First-principles data

* first transition state in the aqueous cleavage of the Ge-Ge bond of Ge(GeH3)2(OH)-GeH3 (a cluster model of germanium) by OH⁻, 3 further explicit waters, etchant at 1 mol/L, associative path; at this point: Ge-O forms and H transfer: ωB97M-V/SMD//B3LYP-D4 Ge-Ge Wiberg bond order (bond to the leaving group) 0.97, intrinsic atomic orbital charge on the central Ge 0.46 e, intrinsic atomic orbital charge on the leaving Ge 0.28 e, Ge-O Wiberg bond order (forming bond) 0.09
* m-Hf₀.₅Zr₀.₅O₂ (101) slab in vacuum (P21/c, 3 cation layers), interleaved Hf and Zr atomic planes, adsorbate-free: r2SCAN+rVV10 (remark: this method missed its lab check; the film left that phase as it relaxed, and what it became depends on the search) change from the bulk in the spacing between cation layers 1 and 2 (counted from the face with the higher vacuum level) -29.9 %, change from the bulk in the spacing between cation layers 2 and 3 (counted from the face with the higher vacuum level) -28.6 %
* reactant complex of the gas-phase ligand exchange Ru(C2H5)Cp(CO)2 + AlH(CH3)2 → RuHCp(CO)2 + Al(C2H5)(CH3)2, 2S+1 = 1: ωB97M-V//ωB97X-D3(BJ) (remark: not checked against measurements) enthalpy at 298 K relative to the separated reactants -20.8 kJ/mol
* HfCl₄ adsorbed on the clean Re(0001) surface, undissociated, 0.95 molecules/nm²: vdW-DF2 (remark: the same calculation in r2SCAN+rVV10 missed its lab check) adsorption energy (negative if bound) -0.92 eV
* amorphous indium gallium zinc oxide with an atomic ratio of In:Ga:Zn = 1:3:6, O atom (bonded to 1 Ga and 3 Zn; 2.73 Å from the defect) at an O vacancy (charge +2; the missing O was bonded to 1 Ga and 3 Zn; nearest metals Zn at 1.9 Å, Zn at 2.4 Å, Ga at 2.8 Å, Zn at 3.0 Å and Zn at 3.1 Å): r²SCAN (remark: not checked against measurements; a learned potential made the glass; without the cell's charged background, about 0.2 eV higher per unit of positive charge; with the core hole its sign may differ) initial-state O 1s binding-energy shift (relative to its element's mean in the defect-free film) 0.01 eV, initial-state O 1s binding-energy shift (relative to the same atom without the defect) 0.02 eV
* adsorbed O atom on Ru(10-15): rev-vdW-DF2 net Bader charge on the adsorbate -0.82 e, work function change on adsorption (one adsorbate per 1.35 nm²) 0.20 eV, highest harmonic wavenumber of the adsorbate 553 cm-1
* gallium antimonide (F-43m, No. 216), C substituting for Sb at the (111) coherent twin boundary, rotational twin, defect charge q = -1: r²SCAN Bader charge of C (on the site nearest the fault plane) -1.38 e, distance from C to its nearest atom (on the site nearest the fault plane) 2.07 Å, Bader charge of C (far from the fault) -1.38 e, distance from C to its nearest atom (far from the fault) 2.071 Å
* TiAl (P4/mmm), L10 structure, in tension along [001], other stresses relaxed: RPBE (remark: past the first instability in r2SCAN) true tensile stress (at 35% tensile strain) 26.5 GPa, true tensile stress (at 37.5% tensile strain) 26.5 GPa, true tensile stress (at 40% tensile strain) 26.3 GPa, true tensile stress (at 42.5% tensile strain) 25.9 GPa
* HF₂⁻ attack on a Si(OH)₃-SnH₃ cluster representing SiGeSn with Si–Sn bond rupture in aqueous medium, associative pathway, 3 additional explicit waters, etchant concentration 1 mol/L: r2SCAN-D4/SMD//B3LYP-D4 (remark: this method missed its lab check) Gibbs energy barrier at 25 °C (largest rise from the reactants or any minimum reached first) 36.5 kJ/mol, log10 of the Eyring rate per bond in s⁻¹ (25 °C, 1 mol/L of etchant) 6.4
* the gas-phase dissociation AlMe2(NHMe) → AlMe(NHMe) + CH3: ωB97M-V//ωB97X-D3(BJ) (remark: not checked against measurements) bond dissociation energy at 0 K 3.68 eV
* wurtzite AlN co-doped with Mg (37.5% of cation sites) and Mo (12.5% of cation sites), zero stress, one Al₂₄Mg₁₈Mo₆N₄₈ special quasirandom structure (SQS): r2SCAN+rVV10 (remark: an electronic state is unsure) effective coordination number of Al 3.8, mean bond length of Al 1.887 Å, effective coordination number of Mg 3.8, mean bond length of Mg 2.062 Å, effective coordination number of Mo 3.8, mean bond length of Mo 1.872 Å
* low quartz (silica), point defect Cr_Si, μ_tot(q = +1) = 1 μB, μ_tot(q = 0) = 2 μB: HISS (remark: such barriers missed their lab check, and real ones can be far lower) classical capture barrier from the configuration-coordinate curves (hole capture at charge 0) 0.07 eV, Marcus capture barrier (hole capture at charge 0) 0.05 eV